Simulation summary

Q: What does HISS give for an Si₂=N• dangling bond with added H near the polar-face Si3N4/Al0.25Ga0.75N interface (3.4 Å from the N-face Al0.25Ga0.75N (000-1) interface (interface 2) into the amorphous Si3N4) (remark: one site in one model; a lower structure may be missing; not checked against measurements)?
A: The reaction energy ΔE of passivation by atom exchange with H2 molecules, for a Fermi level in the middle of the Al0.25Ga0.75N band gap (ΔE < 0 if exothermic) is -2.25 eV.

Q: What does HISS give for a C vacancy with added 2 H near the interface of nitrided SiO2 on the polar faces of 4H-SiC (Si-face 4H-SiC(0001)/nitrided SiO2 interface 1, 3.8 Å on the 4H-SiC side) (remark: one site in one model; not checked against measurements)?
A: The reaction energy of defect passivation against molecular H2, with the Fermi level half the band gap above the 4H-SiC valence band edge (positive if endothermic, negative if exothermic) is -0.39 eV.